DFT results

RbTiO5P (space group Pna21), N incorporated on the O sublattice, Wyckoff position 4a (0.11, 0.81, 0.53)
functional: r²SCAN with HSE06 band edges
spectral width of the emission at room temperature (e⁻ capture, initial q = 0): 0.80 eV

Cu2Sr4O7 (space group P21/c), Cu interstitial
functional: r²SCAN with HSE06 band edges
remark: further charges may be stable
spectral width of the emission at room temperature (e⁻ capture, initial q = +3): 0.43 eV